Calculated properties

According to r2SCAN+rVV10, Cu3In2Sb4 (Pbca) has an E_f of 0.1 eV/atom.

At the HSE06+D3 level, SrSbS2F (Pnma) shows an E_f of -1.9 eV/atom.

At the r2SCAN+rVV10 level, Y2GaP3 (P2/m) (NM calculation) shows an E_f of -1.2 eV/atom.

According to r2SCAN, NaRu2O4 (Pnma) has an E_f of -1.3 eV/atom.

According to r2SCAN+rVV10, NaFeSe2 (P1) has an E_f of -0.7 eV/atom.

At the r2SCAN+rVV10 level, CuInSn2SiN4 (P21/c) shows an E_f of -0.3 eV/atom.

At the r2SCAN level, Sc2ZrFe3Ge3 (Pnma) shows an E_f of -0.6 eV/atom.

According to PBEsol, Hf3Mn2GaN (Fd-3m) has an E_f of -0.7 eV/atom.

According to r2SCAN, Cs2BaSi4 (P2_13) (NM calculation) has an E_f of -0.3 eV/atom.

According to r2SCAN+U, YTiO3 (Cc) has an E_f of -3.5 eV/atom.

According to r2SCAN, MnNi6Be3Si2 (P4/nmm) has an E_f of -0.5 eV/atom.

According to r2SCAN, Th5Pt4Cd (P4/m) has an E_f of -1.1 eV/atom.

According to r2SCAN+rVV10, PtSn3O5 (P2/c) has an E_f of -1.6 eV/atom.

At the r2SCAN level, ScW2N5 (P-3) shows an E_f of -0.9 eV/atom.

According to r2SCAN, Ti3NbGe2 (Pmm2) has an E_f of -0.7 eV/atom.

At the r2SCAN+rVV10 level, Ag2Ta2Se5 (P2_1/m) shows an E_f of -0.6 eV/atom.

According to r2SCAN, Fe3CrO8 (Cmmm) has an E_f of -1.6 eV/atom.

At the r2SCAN+U level, Sc2Ti3IrO12 (P321) shows an E_f of -2.9 eV/atom.

According to r2SCAN+U+rVV10, ZnFeOCl3 (P21/c) has an E_f of -1.3 eV/atom.

According to r2SCAN+rVV10, MgMnFeS3 (P4/nmm) has an E_f of -1.1 eV/atom.

According to r2SCAN+rVV10, Al2HfTe5 (Cmcm) has an E_f of -0.7 eV/atom.

According to r2SCAN, Zn3CoTaN4 (Pm) has an E_f of -0.4 eV/atom.

At the r2SCAN+rVV10 level, AgAu2BiO (P1) shows an E_f of -0.4 eV/atom.

At the r2SCAN level, Ba5TbTe3 (P6_3/mmc) shows an E_f of -1.1 eV/atom.